Crystal  Symmetry  Functional  Formation energy referenced to the P-3m1 phases of HfZrS4 and HfTiS4 [meV/atom]
Hf4Zr3TiS16  P-3m1  r2SCAN+D3(BJ)  2.298